DFT results

fluorinated monoclinic HfO2(001), with 7.6 bridging F per nm², surface Hf atom (bonded to 4 O and 2 F, and to Br of the adsorbate; 1.1 Å below the adsorbate-free surface's top heavy atom) beside intact adsorbed HBr, coverage 0.95 per nm² by r²SCAN ΔSCF on r²SCAN+rVV10 geometries (remark: its lab check passed, but had no case like this; one of several forms of this termination; the surface is metastable, as it has a lower form; at best metastable, as a reacted form is lower; less sure for a transition metal in a compound) => hafnium 4f7/2 core-electron binding energy shift (ΔCEBE) from the same level in the substrate 0.20 eV, Hf 4f7/2 XPS shift due to initial-state effects, measured from the substrate's own peak -0.06 eV, ΔBE_final(Hf 4f7/2) vs. substrate peak 0.26 eV